crystal, space group, system, expt., method, remark, result
NiAs-type PtBi, P63/mmc, "(11-20) surface, 4.4 Å film", -, DFT (PBE), doubtful: it includes the strain energy of another functional's geometry, surface energy 0.58 J/m²
Sc2O2S, P6_3/mmc, "neutral V_Sc defect, 30-atom cell, from the pure elements", -, MACE-MPA-0 (machine-learned potential), -, formation energy 8.61 eV
Hg5STe4, R3m, -, -, PET-OMat-S (machine-learned potential), -, formation energy -0.13 eV per atom
Ta2O5, Cmmm, "neutral V_Ta defect, 28-atom cell", undoped Ta2O5 (phase not stated): band gap = 4.0 eV, RPBE, "doubtful: the moment doesn't fit the electron count, so bands are partly filled on this k-mesh", calculated widest gap near the Fermi level 1.210 eV; calculated gap between filled and empty levels 0.000 eV
HfTiB2(100) surface, Pmn2_1, 9.4 Å film, -, DFT (PBE), -, work function 3.75 eV
InGa2Al3As6, P1, "neutral O_i defect, 24-atom cell", -, HSE06 hybrid DFT, -, calculated widest gap near the Fermi level 1.537 eV; calculated gap between filled and empty levels 1.537 eV
ZnTe, Imm2, under -3% of biaxial strain in the (110) plane, unstrained ZnTe (F-43m): band gap = 2.26 eV (bulk), DFT-LDA, -, calculated widest gap near the Fermi level 1.076 eV; calculated gap between filled and empty levels 1.076 eV
NdRh2Si2(100) surface, I4/mmm, 6.1 Å film, -, optB88-vdW, -, work function 3.90 eV
NbSn2Se6, -, 2D slab, -, DFT (PBE), -, work function 5.31 eV
CuZnH3, Pm-3m, -, -, PET-OMat-S (machine-learned potential), -, volume 8.7 Å³ per atom
FeCo2Ni3(100) surface, C2/m, 4.0 Å film, -, MEAM (force field), -, surface energy 1.75 J/m²
BiSb5Te9, P1, -, -, HSE06 hybrid DFT, -, calculated widest gap near the Fermi level 0.550 eV; calculated gap between filled and empty levels 0.550 eV
PbCdS2, R-3m, "(10-10) surface, 5.8 Å film", -, DFT (PBEsol), -, mean distance to the nearest neighbour 2.561 Å; distance between the film's outermost nuclei 4.820 Å; shortest distance between two atoms 2.433 Å
MgCdZnO3, Cm, "Fe_Zn defect, 1 in 6", -, DFT (PBEsol), -, substitution energy 1.05 eV
NbW2MoSe8, Pmm2, "Ga substituting for W (site 2 of 2), 1 in 4", -, PBE+D3(BJ), -, lattice constant a 3.383 Å; lattice constant b 12.71 Å; lattice constant c 5.725 Å; mean distance from the doped site to its 6 nearest neighbours 2.618 Å; change in volume per atom 2.132 %
SnSi5, P2/m, "Sb_Sn defect, 1 in 4", -, RPBE, doubtful: it includes the strain energy of another functional's geometry, substitution energy 0.43 eV
MgZn3S2Te2, P3m1, -, -, PBE+D3, -, calculated band gap 0.49 eV
ScCu3In2O6, C2/m, -, -, DFT (PBEsol), -, lattice constant a 5.684 Å; lattice constant b 9.848 Å; lattice constant c 6.038 Å; density 5.806 g/cm³; mean distance to the nearest neighbour 1.907 Å; β of the conventional cell 108.2 °
InPb, R-3m, "(11-20) surface, 7.0 Å film", -, RPBE, doubtful: it includes the strain energy of another functional's geometry, surface energy 0.27 J/m²
W3GeSi5(100) surface, Fmm2, 4.6 Å film, -, DFT (PBE), -, density of states within about 0.2 eV of the Fermi level 0.737 states/eV per atom
ThCr2Si2-type BaRu2As2(101) surface, -, 4.0 Å film, -, r2SCAN meta-GGA, -, ionization energy 4.33 eV
rutile-type IrO2, -, "neutral H_i defect, 24-atom cell, O-rich", -, DFT (PBEsol), -, formation energy 0.14 eV
La3Y, P6_3/mmc, -, -, DFT (PBE), -, volume 36.6 Å³ per atom
In5PAs4, Cm, "Se_As defect (site 1 of 4), 1 in 12", -, MACE-MPA-0 (machine-learned potential), -, substitution energy -0.20 eV